Within ωB97M-V//ωB97X-D3(BJ), gaseous ZrCl2(OtBu) (name: (tert-butoxo)dichlorozirconium) is found to have a Zr 4d weight in the excess-electron MO of the relaxed anion of 59 %, a Zr 5s weight in the excess-electron MO of the relaxed anion of 37 % and a root-mean-square orbital radius r_rms of the excess electron (relaxed anion) of 2.0 Å.
Al(acac)I2 on the Al/Sc-terminated Al3Sc(111) surface (acac: acetylacetonate) was studied in detailed balance with unit sticking on r2SCAN+rVV10//rev-vdW-DF2 (remark: the same calculation in rev-vdW-DF2 missed its lab check on binding energies), where its log10 of the thermal desorption rate constant k_des in s⁻¹ at 200 °C equals -4.7, its log10 of the thermal desorption rate constant k_des in s⁻¹ at 300 °C equals -0.5 and its log10 of the thermal desorption rate constant k_des in s⁻¹ at 400 °C equals 2.4.